DFT results

We ran r2SCAN on Mg₄ScY₃ (#123) and found that its principal EFG component Vzz at the Sc site is 0.43 ×10²¹ V/m², its EFG asymmetry parameter η at the Sc site is 0.00, its absolute value of the nuclear quadrupole coupling constant of scandium is 2.27 MHz and its highest pure quadrupole resonance frequency of scandium is 0.486 MHz.

When WHfMgO₆ (#102) is calculated with r2SCAN, the principal EFG component Vzz at the Mg site is 0.40 ×10²¹ V/m², the EFG asymmetry parameter η at the Mg site is 0.64, the absolute value of the nuclear quadrupole coupling constant of magnesium is 1.92 MHz, the highest pure quadrupole resonance frequency of magnesium is 0.540 MHz, the principal EFG component Vzz at the Hf site is 11.8 ×10²¹ V/m² and the EFG asymmetry parameter η at the Hf site is 0.09.

When tetragonal tungsten bronze Ta₅CeK₂O₁₅ is calculated with r2SCAN+U, the principal EFG component Vzz at the K site is 1.68 ×10²¹ V/m², the EFG asymmetry parameter η at the K site is 0.42, the absolute value of the nuclear quadrupole coupling constant of potassium is 2.45 MHz and the highest pure quadrupole resonance frequency of potassium is 1.26 MHz.

We ran r2SCAN on Zr₂S₃ (#163) and found that its principal EFG component Vzz at the S site is -1.61 ×10²¹ V/m², its EFG asymmetry parameter η at the S site is 0.36, its absolute value of the nuclear quadrupole coupling constant of sulfur is 2.70 MHz and its highest pure quadrupole resonance frequency of sulfur is 1.38 MHz.